First-principles data

α-cristobalite SiO2(101) with 4.9 single silanols per nm², reaction O-ZrCl3* + H2O + H2O → O-ZrCl2(OH)* + HCl + H2O (co-reactant's ligand exchange; following O-H* + ZrCl4 → O-ZrCl3* + HCl; the grafted Zr is bonded to one O and one OH of the surface), 1.63 nm² cell | ωB97M-V//r²SCAN+rVV10 (remark: not checked against measurements) | joint adsorption energy of the two molecules in the pre-reaction state, bound if negative: -1.80 eV | E$_{rxn}$ (separated products vs. separated reactants): 0.22 eV | reaction energy from separated reactants to adsorbed products, before desorption: -0.59 eV | total desorption energy for the two gaseous byproducts: 0.81 eV
aqueous cleavage of the Si-O bond of Si(OSiH3)F2-OSiH3 (a cluster model of SiO2) by water (helped by NH4⁺), 3 additional explicit water molecules, 1 M etchant, associative mechanism | ωB97M-V/SMD//B3LYP-D4 (remark: this method missed its lab check) | IM3 adduct electronic energy (vs. free reactants): -23.7 kJ/mol | electronic energy of INT4 (adduct) relative to the separated reactants: -21.9 kJ/mol | relative electronic energy of TS4 (Si–O bond breaking, separated reactants set to zero): -15.8 kJ/mol | electronic energy of the post-reactive complex measured from the reactants at infinite separation: -30.6 kJ/mol
a-Ga-Zn-O (cation ratio Ga:Zn = 1:1), Zn atom (neighbours O at 1.88, 1.98 and 2.01 Å; H at 1.61 Å; nearest metal Zn at 3.15 Å; 1.61 Å from the defect) at an O vacancy holding one H (charge +1; as H on metal; the missing O was bonded to 1 Ga and 3 Zn; nearest metals Zn at 1.7 Å, Zn at 1.8 Å, Zn at 2.6 Å, Ga at 3.2 Å and Ga at 3.2 Å) | r2SCAN meta-GGA (remark: not checked against measurements; a learned potential made the glass; includes a lasting rearrangement of the glass; without the cell's charged background, about 0.2 eV higher per unit of positive charge; with the core hole its sign may differ) | initial-state Zn 1s core-level shift (CLS) from the mean Zn binding energy in the defect-free film: 0.44 eV | ΔE$_B$(Zn 1s, initial state) with respect to the same site in the defect-free cell: 0.78 eV
4H-SiC, Os atom occupying a Si lattice site (Os$_{\mathrm{Si}}$), quasi-cubic Si site, spin moment 2 μB in charge state +2 and 1 μB in charge state +1 | HISS (remark: such values missed their lab check) | lattice relaxation energy in charge state +2, starting from the relaxed structure of charge state +1: 0.28 eV | dimensionless Huang–Rhys coupling constant S for the defect relaxing in charge state +2 from its charge +1 geometry: 3.4 | ħΩ (charge +2, +2/+1 configuration coordinate): 72 meV | lattice relaxation energy in charge state +1, starting from the relaxed structure of charge state +2: 0.28 eV | dimensionless Huang–Rhys coupling constant S for the defect relaxing in charge state +1 from its charge +2 geometry: 3.4 | ħΩ (charge +1, +2/+1 configuration coordinate): 73 meV
fluorinated β-Ga2O3(010), with 2.9 terminal F and 8.7 bridging F per nm², etch step HBr(g) → Br (on 1 Ga) + H (on 1 O) (HBr splitting its H-Br bond, starting over Ga and O), 1.37 nm² surface cell | r²SCAN+rVV10 (remark: the surface is metastable, as it has a lower form; charges from the smooth valence density) | overall Bader (AIM) charge on the atoms of gas-phase origin at the TS geometry: 0.06 e | net Bader charge on the atoms originating from the gas, with the products adsorbed: 0.17 e
bare Ru(0001), reaction CoCp(CO)2 → Co(C5H5)(CO)* + CO* (CoCp(CO)2 = dicarbonyl(cyclopentadienyl)cobalt) at a full inhibitor layer of aniline (bound by aniline → C6H6N* + ½ H2; 1.9 per nm²), 1.57 nm² cell | r²SCAN+rVV10 (remark: not checked against measurements) | transition-state energy relative to the separated reactants: -2.84 eV | activation energy from the adsorbed state: 0.49 eV | adsorbed-product state energy with respect to the isolated reactants: -3.75 eV
bare C54-TiSi2(001), Ge atom (in GeH3; bonded to 3 H, and to Si and Ti of the surface) of reacted GeH4 (split into GeH3 (on Si and Ti) and H (on Si and Ti)), coverage 0.64 per nm² | PBEsol ΔSCF on r²SCAN+rVV10 geometries (remark: not checked against measurements; the thin slab distorts; the surface is metastable, as it has a lower form; a 3p hole stands in for the 3d one; other products may be lower) | Ge 3d5/2 BE shift from Ge with 4 bonded H neighbors in GeH$_4$ vapor (WF of the adsorbate-free surface added): -3.23 eV
corundum (Al$_2$O$_3$), C–vacancy complex (C$_{\mathrm{Al}}$–V$_{\mathrm{Al}}$), charge 0, spin 1, about C1 symmetry, nucleus: Al with 6 O at 1.81 to 2.05 Å, 4.23 Å from the atom with the most spin | HSE06 hybrid DFT (remark: the ground state is unsure; the isotropic part lacks core polarization) | smallest-magnitude principal component of A(²⁷Al): -9.80 MHz | intermediate-magnitude principal value of the ²⁷Al hyperfine tensor: -11.1 MHz | aluminum-27 A-tensor principal value with the largest magnitude: -11.3 MHz
(10$\bar{1}$0) 180° domain wall in wurtzite Ga$_{0.833}$In$_{0.167}$N, zigzag IDB*, single disorder realization, 216 sites | LDA on r²SCAN+rVV10 geometries (remark: not checked against measurements) | DW energy: 316 mJ/m² | average barrier to domain-wall displacement by one step with the wall constrained to stay planar: 564 mJ/m²
CuAu-I Ga$_{0.5}$Al$_{0.5}$As, Na atom occupying a Ga lattice site (Na$_{\mathrm{Ga}}$), ordered alloy | r²SCAN with HSE06 band edges (remark: may be too deep; only probably shallow) | transition level ε(-/0) measured from the VBM: 0.13 eV | transition level ε(-/0) measured down from the CBM: 1.71 eV
layered hexagonal Al$_{0.67}$Sc$_{0.33}$N (layers constrained to be planar) doped with 6.25% Ca on the cation sublattice and charge-compensated by 2.08% vacancies on the N sublattice, relaxed lattice parameters and positions (zero stress), one Al$_{29}$Sc$_{16}$Ca$_3$N$_{47}$ SQS, no configurational averaging | r2SCAN meta-GGA (remark: not checked against measurements) | cell length a: 3.494 angstrom | lattice parameter c: 4.310 angstrom
strontium-doped tetragonal Hf$_{0.5}$Zr$_{0.5}$O$_2$ (space group P42/nmc) with Sr on 3.12% of its cation sites and compensating vacancies on 1.56% of its O sites, in-plane cell vectors of the polar phase's (001) plane scaled by -1% biaxial strain, own orientation of lowest energy, one special quasi-random Zr$_{16}$Hf$_{15}$SrO$_{63}$ cell | r²SCAN+rVV10 | average Bader charge per Sr atom: 1.59 e | average Bader charge per Hf atom: 2.73 e | average Bader charge per Zr atom: 2.70 e | average Bader charge per O atom: -1.36 e
Cu-decorated Σ3(111)/[1$\bar{1}$0] coherent twin GB in fcc-Ir, taking the place of iridium atoms, 1.3 solute atoms per square nanometre | r2SCAN meta-GGA | closest Cu-Ir approach: 2.72 angstrom | Bader partial charge on the Cu solute: 0.39 e | expansion normal to the boundary relative to the clean boundary: -0.02 angstrom
AlCl3 adsorbed on GaN(0001), with three F for every four top Ga atoms, coverage 0.95 per nm², intact | rev-vdW-DF2//r²SCAN+rVV10 (remark: not checked against measurements; partly dissociated, with a bond stretched by over 18%; the slab has an unscreened polarization field; counts from the monomer, though the vapour can be largely dimers; at best metastable, as a reacted form is lower in r2SCAN+rVV10; a bond of the surface opens) | adsorption energy (negative if bound): -3.12 eV
diamond cubic Si (Fd$\bar{3}$m), B–S complex (B$_{\mathrm{Si}}$–S$_{\mathrm{Si}}$), charge state +1, C_3v symmetry | HSE06 at r²SCAN's lattice | ⟨d(B–Si)⟩ (defect B, 3 neighbors, 64-site cell, 1 k-point): 2.050 angstrom | ⟨d(S–Si)⟩ (defect S, 3 neighbors, 64-site cell, 1 k-point): 2.332 angstrom
oxygen vacancy near the a-Al$_2$O$_3$/a-InGa$_3$Zn$_2$O$_8$ interface, site with 1 Ga, 2 In and 1 Zn neighbors in amorphous InGa$_3$Zn$_2$O$_8$, 6.5 Å away from interface 2 | HISS (remark: one site in one model; shallow levels aren't counted; a nearby site is lower; a lower state of another sort isn't counted; a lower structure may be missing) | equilibrium trap charge state with E$_F$ at E$_v$ of a-InGa$_3$Zn$_2$O$_8$: 2 e | charge state of lowest formation energy at the conduction band minimum of amorphous InGa$_3$Zn$_2$O$_8$: 0.00 e
amorphous InGaZnO4 of low density (4.75 g/cm³), In atom (bonded to 5 O; 3.81 Å from the defect) at an O vacancy holding one H (charge -1; as H on metal; the missing O was bonded to 3 In; nearest metals In at 1.6 Å, In at 1.9 Å, In at 2.1 Å, Zn at 3.0 Å and Zn at 3.3 Å) | HSE06 on r²SCAN geometries (remark: such values missed their lab check, which had only other elements; a learned potential made the glass; it may ionize in a larger cell; metals trap two of the electrons, and in HSE06 such forms are almost never as stable as charge +1) | indium-115 quadrupolar coupling C_Q: 491 MHz
fluorinated C-type (bixbyite) In$_2$O$_3$(111) with 3.4 μ-F per nm², etch step *InF2 + HF(g) → *InF2-F + H (on 1 O) (HF splitting its H-F bond), 1.78 nm² surface cell | r²SCAN+rVV10 | new In-F bond length in the product: 2.02 angstrom
gas-phase dissociative ionization e⁻ + SiHEt → SiEt⁺ + H + 2 e⁻ | ωB97M-V//ωB97X-D3(BJ) (remark: not checked against measurements) | reaction threshold energy from thermochemistry at 0 K: 9.83 eV
free-standing monolayer h-BN with a single B vacancy, in a periodic sheet of 71 atoms | rev-vdW-DF2 on r²SCAN+rVV10 geometries | total spin magnetic moment: 1 μB | size of the largest atomic moment that opposes the main one (in its PAW sphere): 0.38 μB | size of the largest atomic moment (in its PAW sphere): 0.52 μB
the gas-phase reaction Ag(OEt) → Ag(OH) + C2H4 | ωB97M-V (remark: not checked against measurements; the program warned about an electronic state) | one-step enthalpic barrier at 298 K: 211.4 kJ/mol | single-step Gibbs free energy barrier at 298 K and 1 bar: 213 kJ/mol | single-step Gibbs free energy barrier at 500 K and 1 bar: 214 kJ/mol | single-step Gibbs free energy barrier at 700 K and 1 bar: 215 kJ/mol | entropy of activation at 298 K and 1 bar (one step): -4 J/(mol K)
clean NiSi(010) (Pnma setting, b the shortest axis), surface Si atom (bonded to 4 Ni and Si, and to Cl and Zr of the adsorbate; level with the adsorbate-free surface's top heavy atom) beside intact adsorbed ZrCl4, surface concentration Γ = 0.89 nm⁻² | r²SCAN ΔSCF on r²SCAN+rVV10 geometries (remark: its lab check passed, but had no case like this; the thin slab distorts; the surface is metastable, as it has a lower form; a bond of the surface opens) | E$_B$(Si 2p3/2) (E$_F$ = 0, calibrated to one experimental line): 99.93 eV | binding energy offset of the silicon 2p3/2 photoemission peak from the substrate's own peak: 0.36 eV | initial-state part of BE(Si 2p3/2) − BE(substrate Si 2p3/2): 0.23 eV | final-state contribution to the Si 2p3/2 core-level shift relative to the substrate peak: 0.13 eV
electron-impact fragmentation of Ru(CO)(PH$_3$) gas into the anion Ru(CO)⁻ and the cation PH$_3$⁺ | CCSD(T)//ωB97X-D3(BJ) (remark: not checked against measurements; a ground state's spin is unsure; spin-contaminated) | reaction threshold energy from thermochemistry at 0 K: 9.76 eV
the a fault with a vector of about [0.66 -0.34 0.19], which began as the Al-rich antiphase boundary on (1 1 1) with displacement vector 1/2[1 -1 1] in CsCl-type RhAl | PBEsol + Landauer transport (remark: the same calculation in r2SCAN missed its lab check on pure metals' clean boundaries; it slid to another displacement vector as it relaxed; may not be converged) | resistance–area product (RA): 2.19 fΩ m² | mean electron reflectivity: 48.6 % | G/A (Landauer): 0.2216 ×10¹⁵ S/m²